Calculated properties

According to r2SCAN+rVV10, Bi5Mg7 [C2/m] has a Bader volume averaged over Mg sites of 8.6 Å^3 and a Bader volume averaged over Bi sites of 55.5 Å^3.
At the r2SCAN+rVV10 level, C6HF3N4 [P212121] shows a Bader volume averaged over C sites of 7.6 Å^3, a Bader volume averaged over H sites of 2.3 Å^3, a Bader volume averaged over N sites of 18.6 Å^3 and a Bader volume averaged over F sites of 14.9 Å^3.
According to r2SCAN meta-GGA, Ga4FeY [P21/m] has a Bader volume averaged over Y sites of 15.7 Å^3, a Bader volume averaged over Fe sites of 14.3 Å^3 and a Bader volume averaged over Ga sites of 18.4 Å^3.
At the r2SCAN meta-GGA level, AlGa2PdSc4 [R-3m] shows a Bader volume averaged over Sc sites of 11.9 Å^3, a Bader volume averaged over Pd sites of 26.6 Å^3, a Bader volume averaged over Ga sites of 25.1 Å^3 and a Bader volume averaged over Al sites of 25.3 Å^3.
According to r2SCAN meta-GGA, IrFe6Ge [P4/mmm] has a Bader volume averaged over Fe sites of 11.1 Å^3, a Bader volume averaged over Ir sites of 18.6 Å^3 and a Bader volume averaged over Ge sites of 15.4 Å^3.
According to r2SCAN meta-GGA, BiAu2Na4As [Amm2] has a Bader volume averaged over Na sites of 10.5 Å^3, a Bader volume averaged over Au sites of 33.3 Å^3, a Bader volume averaged over Bi sites of 49.0 Å^3 and a Bader volume averaged over As sites of 39.3 Å^3.
According to r2SCAN+rVV10, C14H8Br2N2O2Re [P-1] has a Bader volume averaged over N sites of 12.0 Å^3, a Bader volume averaged over H sites of 6.4 Å^3, a Bader volume averaged over Re sites of 14.2 Å^3, a Bader volume averaged over C sites of 10.3 Å^3, a Bader volume averaged over O sites of 20.0 Å^3 and a Bader volume averaged over Br sites of 37.3 Å^3.
At the r2SCAN meta-GGA level, InMgScY [F-43m] shows a Bader volume averaged over Y sites of 19.7 Å^3, a Bader volume averaged over Sc sites of 15.8 Å^3, a Bader volume averaged over Mg sites of 18.1 Å^3 and a Bader volume averaged over In sites of 44.2 Å^3.
According to r2SCAN+rVV10, C24H16Cl4Hg2N6 [P-1] has a Bader volume averaged over Hg sites of 22.1 Å^3, a Bader volume averaged over C sites of 10.0 Å^3, a Bader volume averaged over N sites of 13.8 Å^3, a Bader volume averaged over H sites of 6.2 Å^3 and a Bader volume averaged over Cl sites of 32.5 Å^3.
According to r2SCAN+U, Tl2MgCoF6 [Fm-3m] has a Bader volume averaged over Tl sites of 23.7 Å^3, a Bader volume averaged over Mg sites of 4.6 Å^3, a Bader volume averaged over Co sites of 9.2 Å^3 and a Bader volume averaged over F sites of 12.9 Å^3.
At the r2SCAN+U level, Sr3BiFe2O9 [P-3m1] shows a Bader volume averaged over Sr sites of 16.2 Å^3, a Bader volume averaged over Bi sites of 11.6 Å^3, a Bader volume averaged over Fe sites of 6.9 Å^3 and a Bader volume averaged over O sites of 12.9 Å^3.
At the r2SCAN+rVV10 level, C10H11FeN4O3S [P-1] shows a Bader volume averaged over Fe sites of 11.0 Å^3, a Bader volume averaged over C sites of 9.7 Å^3, a Bader volume averaged over O sites of 16.7 Å^3, a Bader volume averaged over N sites of 13.5 Å^3, a Bader volume averaged over H sites of 6.2 Å^3 and a Bader volume averaged over S sites of 28.8 Å^3.
At the r2SCAN meta-GGA level, W2Ta [C2/m] shows a Bader volume averaged over Ta sites of 14.9 Å^3 and a Bader volume averaged over W sites of 17.2 Å^3.
According to r2SCAN meta-GGA, AuIrS2O8 [C2/m] has a Bader volume averaged over Au sites of 28.0 Å^3, a Bader volume averaged over Ir sites of 13.3 Å^3, a Bader volume averaged over S sites of 3.6 Å^3 and a Bader volume averaged over O sites of 14.0 Å^3.
According to r2SCAN meta-GGA, In8Mg4Ba [I4/mmm] has a Bader volume averaged over Ba sites of 29.2 Å^3, a Bader volume averaged over Mg sites of 8.3 Å^3 and a Bader volume averaged over In sites of 33.9 Å^3.
According to r2SCAN+rVV10, PbSeHBr [C2/m] has a Bader volume averaged over Pb sites of 26.4 Å^3, a Bader volume averaged over H sites of 6.6 Å^3, a Bader volume averaged over Se sites of 32.6 Å^3 and a Bader volume averaged over Br sites of 35.6 Å^3.
According to r2SCAN+U, Fe19Si12O48 [P-1] has a Bader volume averaged over Fe sites of 8.9 Å^3, a Bader volume averaged over Si sites of 2.8 Å^3 and a Bader volume averaged over O sites of 13.9 Å^3.
At the r2SCAN+rVV10 level, C14H17N3O2 [P-1] shows a Bader volume averaged over C sites of 9.8 Å^3, a Bader volume averaged over H sites of 5.9 Å^3, a Bader volume averaged over O sites of 15.5 Å^3 and a Bader volume averaged over N sites of 16.2 Å^3.
According to r2SCAN+rVV10, C3H8O6P2Zn [P21/c] has a Bader volume averaged over Zn sites of 10.7 Å^3, a Bader volume averaged over H sites of 5.0 Å^3, a Bader volume averaged over C sites of 9.9 Å^3, a Bader volume averaged over P sites of 3.5 Å^3 and a Bader volume averaged over O sites of 17.0 Å^3.
According to r2SCAN meta-GGA, VTiB3 [Cmcm] has a Bader volume averaged over Ti sites of 8.0 Å^3, a Bader volume averaged over V sites of 9.2 Å^3 and a Bader volume averaged over B sites of 8.7 Å^3.
At the r2SCAN meta-GGA level, chromium tetraphosphide [C2/c] shows a Bader volume averaged over Cr sites of 10.2 Å^3 and a Bader volume averaged over P sites of 16.9 Å^3.
According to r2SCAN+rVV10, C22H34Co2N2O20 [P-1] has a Bader volume averaged over N sites of 10.4 Å^3, a Bader volume averaged over H sites of 3.5 Å^3, a Bader volume averaged over Co sites of 9.8 Å^3, a Bader volume averaged over C sites of 8.1 Å^3 and a Bader volume averaged over O sites of 16.8 Å^3.
At the r2SCAN meta-GGA level, Sn4InLa3 [Fmm2] shows a Bader volume averaged over La sites of 24.8 Å^3, a Bader volume averaged over In sites of 29.2 Å^3 and a Bader volume averaged over Sn sites of 33.4 Å^3.
According to r2SCAN meta-GGA, ZnRhHo [Pnma] has a Bader volume averaged over Ho sites of 16.0 Å^3, a Bader volume averaged over Rh sites of 23.3 Å^3 and a Bader volume averaged over Zn sites of 15.5 Å^3.